Calculated properties

compound & system & theory & remark & log10(equilibrium coverage) of the molecularly adsorbed species at 250 °C, as a fraction of sites and with reactions neglected \\
\hline
amorphous SiO2 with 4.1 OH per nm² & (cyclopentadienyl)tris(dimethylamido)hafnium adsorbed on a full inhibitor layer of bis(dimethylamino)dimethylsilane (bound by SiMe2(NMe2)2 + H* → SiC4H12N* + C2H7N; 2.1 per nm²), less one molecule per cell,, 1.45 nm² cell, gas at 10 Pa & transition-state theory on rev-vdW-DF2//r2SCAN+rVV10 & not checked against measurements; one patch of a glass that a learned potential made; the reference layer relaxed to a lower form; the slab has a lower form; with estimated vibrations & -8.4 \\